DFT results

evGW0@r2SCAN predicts that scheelite-type barium tungsten oxide (No. 88) (uniaxial [001] strain of -2.4%) has a computed direct gap E_g,dir of 7.573 eV.

r2SCAN+D3(BJ) gives C7H8N4S (No. 4) (remark: doubtful: the cell isn't fully relaxed) a computed band gap E_g of 2.78 eV.

MACE-MPA-0 (machine-learned potential) predicts that NiY5Te4 (No. 87) (cell parameters taken from Y5NiSe4) has a Hill shear modulus of 41.65 GPa, an aggregate Young's modulus Y (VRH) of 111.2 GPa, an elastic modulus C11 of 210.0 GPa, an elastic modulus C12 of 76.21 GPa, an elastic modulus C13 of 46.53 GPa and an elastic modulus C33 of 254.9 GPa.

DFT (PBEsol) gives layered LiCoO2 (R-3m) a lattice constant a of 2.815 Å, a cell parameter along the c axis of 13.80 Å, a calculated density of 5.148 g/cc and an average nearest-neighbor distance ⟨d_NN⟩ of 1.951 Å. Experimentally, it has a = 2.81, c = 14.072 Å (powder, annealed at 900 C with 0.3 wt% MgCO3, Mg near surface, XRD) and a density of 5.05 g/cm³ (layered rhombohedral).

DFT (LDA) gives ZnMg3STe3 (No. 160) a CBM effective mass of 0.14 m_0.

SG4 predicts that SnHgCa (No. 194) (cell parameters taken from CaZnSn) has a density of states within about 0.2 eV of the Fermi energy of 0.293 states/eV per atom.

DFT (PBEsol) gives MgRb2Po2 (No. 72) an orientationally averaged effective hole mass (harmonic average) of 1.194 m_0.

DFT (PBEsol) gives Al4Ga2N3As3 (No. 156) (uniaxial [1-100] strain of -0.8%) a cell volume per atom of 16.1 Å3/atom.

DFT (PBEsol) gives Co4Cu (No. 87) a maximum local spin moment of 1.581 Bohr magnetons.

DFT (LDA) predicts that C10Br8N2 (No. 14) (remark: doubtful) has an orientationally averaged effective hole mass (harmonic average) of 3.533 m_0.

PET-MAD-S 1.6 (machine-learned potential) gives HgCd2S2Se (No. 44) a Hill shear modulus of 14.24 GPa, an aggregate Young's modulus Y (VRH) of 39.30 GPa, a Poisson's ratio (Hill) of 0.380, a longitudinal wave speed c_L in a polycrystal of 3.539 km s⁻¹, a S-wave velocity of the polycrystalline material of 1.556 km s⁻¹ and a Θ_D (elastic) of 174.8 K.

DFT (PBEsol) gives Sn4Ti2SrBaO12 (No. 107) ((001) plane strained biaxially by -2%) an out-of-plane strain normal to (001) of 6.604 %.